Formula, Space group, System, Functional, Result
HfWN2, P-6, "+1.6% biaxial strain in the (10-10) plane, other dimensions held", LAK, density of states within about 0.4 eV of the Fermi level 0.164 states/eV per atom
Ag3 Ni5 Sn4 Zr4, "P-43m, no. 215", -, LDA, density of states within about 0.4 eV of the Fermi level 0.390 states/eV per atom
Ca3 Ge1 Ni7 Si1, "R-3m, no. 166", R-3m order with 0% unlike pairs, HSE06, density of states within about 0.4 eV of the Fermi level 0.361 states/eV per atom
Ag2 Ga2 Mg1 Y2, "P-1, no. 2", C2/m order, LDA, density of states within about 0.4 eV of the Fermi level 0.577 states/eV per atom
Ag4 Au3 Cu2 Sn3, "P3m1, no. 156", -, r²SCAN+D3(BJ), density of states within about 0.4 eV of the Fermi level 0.324 states/eV per atom
C2 Hf1 N2 W2 Zr1, "C2/m, no. 12", on the lattice of HfZrTi2C2N2, PBEsol, density of states within about 0.4 eV of the Fermi level 0.417 states/eV per atom
O8 Sb1 Ti3 Zn2, "R-3m, no. 166", "+2% biaxial strain in the (10-10) plane, other dimensions held", LDA, density of states within about 0.4 eV of the Fermi level 0.383 states/eV per atom
Ag2 Au1 Ni3 Pd3 Sn6, "R3, no. 146", -1% biaxial strain in the (10-10) plane, HSEsol, "density of states within about 0.4 eV of the Fermi level 0.263 states/eV per atom; energy relative to the unstrained cell 1.932 meV/atom; mean in-plane stress, positive in tension -2.068 GPa"